Simulation summary

## CsNaPH (#156), Ca_Na, on 1 of 9 sublattice sites
DFT-r2SCAN results
lattice constant a: 5.077 Å
lattice constant c: 5.031 Å
mean distance from the doped site to its 6 nearest neighbours: 2.795 Å
change in volume per atom: 1.897 %

## Mn2CoGa (#216), Cu_Co, on 1 of 8 sublattice sites
r2SCAN+rVV10 results
density of states within about 0.4 eV of the Fermi level: 0.324 states/eV per atom
spin polarisation near the Fermi level: 18.03 %
net spin moment of the cell: 66 μB
largest spin moment on one atom: 3.764 μB